Computed values

| Crystal | Symmetry | Theory | Result |
|---|---|---|---|
| Ca2AgRuO6 | R3 | r²SCAN shifted to the HSE06 gap | computed energy difference ΔE (absorption onset minus band gap) 0.05 eV; direct optical absorption onset E_onset at 10 μm⁻¹ 1.12 eV; α_direct at λ = 589 nm 32 per μm; ideal solar cell efficiency η (thickness L = 0.5 μm, direct absorption) 31.3 % |
| protactinium manganese iron phosphide PaMnFeP2 | I-4m2 | r2SCAN | CIE 1976 lightness 79; a* 0.00; b* 0.00; C*ab 0.00 |
| titanium nickel osmium antimonide Ti2NiOsSb2 | I-42d | r2SCAN | Ti 3d orbital occupancy per atom 2.9; occupied Ti 3d band center relative to the valence band maximum -1.77 eV; Ni 3d orbital occupancy per atom 8.9; occupied Ni 3d band center relative to the valence band maximum -2.40 eV; Os 5d orbital occupancy per atom 7.3; occupied Os 5d band center relative to the valence band maximum -2.42 eV |
| RhPt3 intermetallic | I4/mmm | r2SCAN | m(Rh) 0.98 μ_B |
| Pb(HF2)2 | Fddd | r²SCAN shifted to the HSE06 gap | RI (long-wavelength limit) 1.58; clamped-ion dielectric permittivity ε(∞) 2.49; optical constant n at 589 nm 1.59; birefringence in the long-wavelength limit 0.045; birefringence at a wavelength of 589 nm 0.045; Abbe number 48 |
| rubidium gallium chloride Rb5GaCl6 | C2/m | r²SCAN+rVV10 | average net Bader charge per Rb atom 0.85 e; average net Bader charge per Ga atom 0.73 e; average net Bader charge per Cl atom -0.83 e |
| Li3Rh2US6 | C2/m | r2SCAN | volume per atom 17.1 Å³/atom |
| C6H15NO4 | P-3 | r²SCAN+rVV10 | DOS effective mass md* of the conduction band 1.6 m_0; effective density of states in the conduction band at 300 K 5e+19 cm⁻³; gap to the next-higher conduction band 0.14 eV; hole mass 8.8 m_0; density-of-states mass md* for holes 12 m_0; NV (300 K) 1.1e+21 cm⁻³ |